1. MoRh2Al (P4/mmm): PET-MAD-S 1.6 (machine-learned potential) incompressibility 206 GPa
2. LaYW2N6 (Amm2): PBEsol incompressibility 145 GPa
3. Mg2CdZnSe2S2 (C2): PBEsol incompressibility 57 GPa
4. Cd2Sn2BiAs3 (C2): PBEsol incompressibility 47 GPa
5. cubic Ba₂CeO₆Ru (Fm-3m): SevenNet-0 (machine-learned potential) incompressibility 127 GPa
6. monoclinic LuNbS₄ (C2/c): PBEsol incompressibility 84 GPa
7. orthorhombic Al₂As₂Ga₂PSb (Fmm2): GFN1-xTB (tight binding) incompressibility 64 GPa
8. monoclinic BIn₃P₂Sb₂ (Cm): PET-OMAD-S (machine-learned potential) incompressibility 58 GPa